α-quartz silica, point defect Bi_Si, total magnetic moment 1 μB for q = 0 and 0 μB for q = -1 by HISS (remark: such values missed their lab check) -> vertical emission energy for radiative electron capture at charge state 0 3.60 eV, vertical excitation energy from the defect level to the CBM, initial charge state -1 6.59 eV, vertical photoluminescence energy for hole capture at charge -1 2.38 eV, vertical excitation energy from the VBM to the defect level, initial charge state 0 5.37 eV
*SiI₃ → *SiI₂ + *I on TaSi₂(10-12) (Si-terminated) by optB88-vdW//rev-vdW-DF2 (remark: not checked against measurements; the surface itself rearranges) -> ΔE_r (each adsorbed species calculated separately) -0.41 eV
gas-phase reaction SnEt4 → SnHEt3 + C2H4 by r2SCAN-D4//PBE0-D3(BJ) (remark: not checked against measurements) -> ΔH‡_298K for a single step 291.0 kJ mol⁻¹
gas-phase dissociative electron attachment e⁻ + TeMe(vinyl) → TeMe⁻ + C2H3 by B2GP-PLYP-D3(BJ)//ωB97X-D3(BJ) (remark: not checked against measurements) -> reaction threshold energy from thermochemistry at 0 K 1.03 eV